Within r2SCAN on r2SCAN+rVV10 geometries, a surface Mo atom (bonded to 10 Mo, and to 2 C and Ru of the adsorbate; 0.1 Å below the adsorbate-free surface's top heavy atom) beside the adsorbed product of the step Ru(dmbd)(CO)3 → Ru(dmbd)(CO)2* + CO* (dmbd = 2,3-dimethylbutadiene) on bare Mo(110) (coverage 0.89 per nm²) (remark: the product may have lower forms) is found to have a ground-state q_Bader(Mo) of 0.35 e and a net Bader charge of the core-ionized molybdenum atom, core-hole charge included of -0.12 e.